Simulation summary

Calculations on interstitial Cu in MgO (Fm-3m) (charge +2, 1 unpaired electron, no free-carrier scattering, 1e20 defects/cm³) with PBEsol (partly with r2SCAN force constants) + T-matrix and Boltzmann transport (remark: the same calculation in r2SCAN missed its lab check on dopants that give free carriers; the defect's scattering is probably a little low; leaves out scattering by the defect's spin or reorientation; rough, as an atom is too loosely held to be harmonic; sensitive to a small gap between the defect's levels) yield an average inverse phonon lifetime due to defects at 2 THz of 200 ns⁻¹, an average inverse phonon lifetime due to defects at 3 THz of 290 ns⁻¹, an average inverse phonon lifetime due to defects at 4 THz of 300 ns⁻¹, an average inverse phonon lifetime due to defects at 6 THz of 230 ns⁻¹, an average inverse phonon lifetime due to defects at 8 THz of 210 ns⁻¹ and an average inverse phonon lifetime due to defects at 12 THz of 290 ns⁻¹.

With HSE06 (partly with r2SCAN force constants) + T-matrix and Boltzmann transport, we obtain for Sn on As's site in zinc-blende GaAs (F-43m) (charge +1, 2 unpaired electrons, no free-carrier scattering, 1e20 defects/cm³) (remark: the same calculation in r2SCAN missed its lab check on dopants that give free carriers; the defect's scattering is probably a little low; leaves out scattering by the defect's spin or reorientation; rough, as its electronic state depends on the k-points) an average inverse phonon lifetime due to defects at 0.5 THz of 0.048 ns⁻¹, an average inverse phonon lifetime due to defects at 1 THz of 1.1 ns⁻¹, an average inverse phonon lifetime due to defects at 1.5 THz of 15 ns⁻¹, an average inverse phonon lifetime due to defects at 2 THz of 110 ns⁻¹, an average inverse phonon lifetime due to defects at 3 THz of 62 ns⁻¹ and an average inverse phonon lifetime due to defects at 4 THz of 28 ns⁻¹.

Calculations on $\mathrm{Ti_{In}}$ in InN (indium(III) nitride) (charge +1, no free-carrier scattering, 1e20 defects/cm³) with r2SCAN + T-matrix and Boltzmann transport (remark: this method missed its lab check on dopants that give free carriers; the defect's scattering is probably a little low) yield an average inverse phonon lifetime due to defects at 0.5 THz of 0.0098 ns⁻¹, an average inverse phonon lifetime due to defects at 1 THz of 0.17 ns⁻¹, an average inverse phonon lifetime due to defects at 1.5 THz of 0.98 ns⁻¹, an average inverse phonon lifetime due to defects at 2 THz of 3.6 ns⁻¹, an average inverse phonon lifetime due to defects at 3 THz of 30 ns⁻¹ and an average inverse phonon lifetime due to defects at 4 THz of 57 ns⁻¹.

Calculations on $\mathrm{Ge_{Zr}}$ in monoclinic zirconium oxide (neutral, 1e20 defects/cm³) with r2SCAN + T-matrix and Boltzmann transport (remark: this method missed its lab check; the host's anharmonic force constants fit less well than usual) yield an average inverse phonon lifetime due to defects at 1.5 THz of 1.3 ns⁻¹, an average inverse phonon lifetime due to defects at 2 THz of 4.6 ns⁻¹, an average inverse phonon lifetime due to defects at 3 THz of 62 ns⁻¹, an average inverse phonon lifetime due to defects at 4 THz of 85 ns⁻¹, an average inverse phonon lifetime due to defects at 6 THz of 79 ns⁻¹ and an average inverse phonon lifetime due to defects at 8 THz of 120 ns⁻¹.